Simulation summary

MoWN$_2$ [Cc]; SevenNet-0 (machine-learned potential) (remark: without LO-TO splitting); highest-frequency Γ mode without LO–TO splitting: 701 cm⁻¹
RuPtCu2Al8 [C2], +1% biaxial strain in the (001) plane; DFT-PBE; largest Cu–ligand distance in the first coordination shell: 2.658 Å; strain component in the direction normal to (001): -1.261 %